Calculations on SrMgZn2F8 [#65] ((001) plane strained biaxially by +2.4%) with PET-MAD-S 1.6 (machine-learned potential) yield an E_strain of 6.478 meV per atom and a ⟨σ_∥⟩ (tension positive) of 3.216 GPa.
With r2SCAN, we obtain for ordered Mg0.6Zn0.4O [#12] ((010) plane strained biaxially by -1.5%) an E_strain of 5.124 meV per atom and a ⟨σ_∥⟩ (tension positive) of -5.886 GPa.
Calculations on ordered In0.5Ga0.5S0.25Se0.75 [#6] ((001) plane strained biaxially by -2%) with r2SCAN+D4 yield an E_strain of 7.036 meV per atom and a ⟨σ_∥⟩ (tension positive) of -2.207 GPa.
Calculations on tetragonal BaO2 (shear strain of +4.5% between the [001] and [110] directions) with r2SCAN yield an E_strain of 3.323 meV per atom and a shear stress component of 1.408 GPa.
Calculations on ordered Cd0.375Hg0.25Zn0.375S [#156] ((0001) plane strained biaxially by -3%) with r2SCAN yield an E_strain of 13.66 meV per atom and a ⟨σ_∥⟩ (tension positive) of -3.219 GPa.
Calculations on zinc-blende CdSe [#216] (-3% [110] uniaxial strain) with N12 yield an E_strain of 4.241 meV per atom and a longitudinal stress in uniaxial tension (+) or compression (−) of -1.462 GPa.
Calculations on La2Ag2O5 [#12] (-4.5% (100) biaxial strain, out-of-plane dimension fixed) with SevenNet-l3i5 (machine-learned potential) yield an E_strain of 56.71 meV per atom and a ⟨σ_∥⟩ (tension positive) of -14.33 GPa.
With LDA, we obtain for cubic Laves phase YbCo2 ((001) plane strained biaxially by +2%) (remark: doubtful) an E_strain of 3.700 meV per atom and a ⟨σ_∥⟩ (tension positive) of 2.371 GPa.
With N12, we obtain for ordered In0.5Ga0.5N [#166] ((10-10) plane strained biaxially by -0.8%) an E_strain of 1.496 meV per atom and a ⟨σ_∥⟩ (tension positive) of -2.680 GPa.
With MACE-MPA-0+D3(BJ) (machine-learned potential), we obtain for SnWMoS6 [Cm] (-1% uniaxial strain along [010]) an E_strain of 1.121 meV per atom and a longitudinal stress in uniaxial tension (+) or compression (−) of -1.837 GPa.
Calculations on HgSe [#62] ((100) plane strained biaxially by -0.75%) with rVV10 yield an E_strain of 0.555 meV per atom and a ⟨σ_∥⟩ (tension positive) of -0.405 GPa.
Calculations on α-SnO [#129] (-2% [110] uniaxial strain) with optB88-vdW yield an E_strain of 3.680 meV per atom and a longitudinal stress in uniaxial tension (+) or compression (−) of -3.037 GPa.
With r2SCAN, we obtain for KSrRhF6 [P312] (+1.5% biaxial strain in the (11-20) plane, other dimensions held) an E_strain of 2.622 meV per atom and a ⟨σ_∥⟩ (tension positive) of 1.635 GPa.
With MS2, we obtain for ordered Ga0.25Al0.75As0.75Sb0.25 [#156] ((0001) plane strained biaxially by +1.2%) an E_strain of 3.310 meV per atom and a ⟨σ_∥⟩ (tension positive) of 1.808 GPa.
Calculations on ordered In0.5Al0.5Sb0.25As0.75 [#115] (+1.5% [001] uniaxial strain, lateral dimensions fixed) with r2SCAN+SOC yield an E_strain of 1.654 meV per atom and a longitudinal stress in uniaxial tension (+) or compression (−) of 1.305 GPa.
Calculations on BaNiO3 [P63mc] (+0.8% uniaxial strain along [1-100]) with PBEsol yield an E_strain of 0.351 meV per atom and a longitudinal stress in uniaxial tension (+) or compression (−) of 1.079 GPa.